- a-InGaZnO4 model prepared by cooling at 270 K/ps, O atom (bonded to 3 In and 1 Ga; 2.72 Å from the defect) at an O vacancy holding one H (charge -1; as H on metal; the missing O was bonded to 2 In and 2 Zn; nearest metals Zn at 1.8 Å, In at 2.1 Å, Zn at 2.1 Å, In at 2.4 Å and Ga at 3.3 Å): LAK on r2SCAN geometries (remark: such values missed their lab check; a learned potential made the glass; it may ionize in a larger cell; metals trap two of the electrons, and in HSE06 such forms are almost never as stable as charge +1) quadrupole coupling C_Q of ¹⁷O 2.40 MHz